Q: What does DFT (PBEsol) give for hexagonal cesium dibromoiodate(I) [No. 194]?
A: The ρ is 2.946 g cm⁻³, the mean NN distance is 2.934 Å, the a is 5.914 Å, the unit-cell edge length c is 15.61 Å and the mean bond length between the Cs site and its 6 nearest neighbours is 3.618 Å.
Measurements on CsIBr2 (orthorhombic, Pnma) find a density of 4.2 g/cm³.

Q: What does HSE06 hybrid DFT give for B1 gallium mononitride (under biaxial strain of +0.75% in the (110) plane)?
A: The ρ is 7.372 g cm⁻³, the mean NN distance is 2.109 Å, the shortest Ga–neighbor distance in the first coordination shell is 2.109 Å, the longest center-to-vertex distance in the Ga coordination polyhedron is 2.120 Å and the ε⊥ (normal to the (110) plane) is -0.323 %.
As measured, unstrained GaN (wurtzite, P63mc) has a density of 6.15 g/cm³ (300 K).

Task: estimate the r2SCAN meta-GGA result for orthorhombic intermetallic Ni2CuAl5 [No. 44].
Answer: ρ 5.001 g cm⁻³, mean NN distance 2.578 Å, a 3.645 Å, lattice constant b 3.739 Å, unit-cell edge length c 15.39 Å and mean bond length between the Cu site and its 12 nearest neighbours 2.665 Å

Q: What does HSE06 hybrid DFT give for orthorhombic CaPbAg4Ge2S8 [No. 16]?
A: The ρ is 4.989 g cm⁻³, the mean NN distance is 2.381 Å, the a is 6.822 Å, the lattice constant b is 7.196 Å, the unit-cell edge length c is 7.326 Å and the mean bond length between the Pb site and its 8 nearest neighbours is 3.228 Å.

Task: estimate the r2SCAN meta-GGA result for PbHg2SeTe2 [P3m1].
Answer: ρ 7.092 g cm⁻³, mean NN distance 2.839 Å, a 4.552 Å, unit-cell edge length c 12.30 Å and mean bond length between the Hg site and its 4 nearest neighbours 2.799 Å

Q: What does r2SCAN meta-GGA give for orthorhombic strontium thallium selenide Sr2Tl2Se5 [No. 46]?
A: The ρ is 5.779 g cm⁻³, the mean NN distance is 2.774 Å, the a is 19.06 Å, the lattice constant b is 7.893 Å, the unit-cell edge length c is 7.480 Å and the mean first-shell distance ⟨R⟩ for the Tl site is 2.759 Å.

Task: estimate the r2SCAN meta-GGA result for tetragonal palladium lead phosphide Pd7PbP2 [No. 139].
Answer: ρ 10.56 g cm⁻³, mean NN distance 2.499 Å, a 4.000 Å, unit-cell edge length c 19.92 Å and mean bond length between the P site and its 8 nearest neighbours 2.443 Å

Task: estimate the r2SCAN meta-GGA result for orthorhombic Cu2ZnSiTe4 [No. 39].
Answer: ρ 5.659 g cm⁻³, mean NN distance 2.545 Å, a 8.438 Å, lattice constant b 8.559 Å, unit-cell edge length c 11.88 Å and mean bond length between the Si site and its 4 nearest neighbours 2.591 Å
In experiments on Cu2ZnSiTe4 (tetragonal), the density is 5.795 g/cm³ (from X-ray cell).